Calculations on lithium metathioborate (R3m, #160) (at p = 8 GPa) with PW91 yield an average volume per atom of 13.8 Å³/atom.
Calculations on wurtzite cadmium sulfide with DFT-PBE (remark: doubtful) yield a static dielectric constant ε_0 of 10.1. Measurements on it find a static permittivity of 9.1 (hexagonal, 298 K).
Calculations on B20 CoSi (P213) with PET-OMAD-S (machine-learned potential) yield an average volume per atom of 10.5 Å³/atom.
With DFT-r2SCAN, we obtain for Zr₂Fe₃Ga (P6₃/mmc, #194) a D(E) averaged from about 0.4 eV below to about 0.4 eV above E_F of 0.631 states/eV per atom, a DOS spin polarization near E_F of -11.38 % and a largest local spin magnetic moment μ_spin of 1.995 Bohr magnetons.
Calculations on PbSiC2 (P63mc) with DFT-PBE yield a lattice constant a of 3.417 Å, a cell length c of 11.37 Å, a mass per unit volume of 7.495 g/cm^3 and a mean nearest-neighbor separation of 1.982 Å.
With DFT-PBEsol, we obtain for Al2PAs (P3m1) (-4.5% biaxial strain in the (11-20) plane) an average electron effective mass of 0.34 mₑ.
Calculations on Hf₃V₂S₂Se₈ (P3m1, #156) with optB88-vdW yield a D(E) averaged from about 0.4 eV below to about 0.4 eV above E_F of 0.409 states/eV per atom, a DOS spin polarization near E_F of 61.18 % and a largest local spin magnetic moment μ_spin of 1.229 Bohr magnetons.
With MACE-MPA-0 (machine-learned potential), we obtain for ordered Hf₀.₂₅Zr₀.₇₅O₂ (P4̄m2, #115) (-1.6% uniaxial strain parallel to [001]) an average volume per atom of 11.5 Å³/atom.